First-principles data

## MgSnP2 in P3m1, O substituting for P (next to 1 Mg and 3 Sn), 1 in 18
HSE06+D3(BJ) results
calculated gap between filled and empty levels: 0.000 eV
net spin moment of the cell: 1 μB
largest spin moment on one atom: 0.060 μB

## ordered Hf0.5Zr0.5O2 in #115, neutral O vacancy (10-fold site), biaxial ε∥ = +2.4% on (001), 48 atoms/cell
optB86b-vdW results
calculated widest gap near the Fermi level: 2.465 eV
calculated gap between filled and empty levels: 1.101 eV

## 2H-WSSe, isolated sheet, 3-layer-thick film
r2SCAN results
remark: doubtful
electron affinity: 5.5 eV

## InAlPAs in R3m, (11-20) surface, 4.1 Å film
HSE06@PBE results
ionization potential: 6.0 eV

## PtS2 in #58
PBEsol results
energy of formation: -0.2 eV per atom
measured: PtS2 (P-3m1): formation enthalpy = -26.4 kcal/mol (298 K)

## ordered Sn0.5Ge0.5O2 in #65
PBE results
volume: 11 Å³ per atom

## ordered ZnS0.6Se0.4 in #160
LDA results
energy of formation: -0.8 eV per atom

## Cu2ZnSnSe4 in I-42m, Te substituting for Se, 1 in 20
PET-OMat-S+D3(BJ) (machine-learned potential) results
substitution energy: 0.5 eV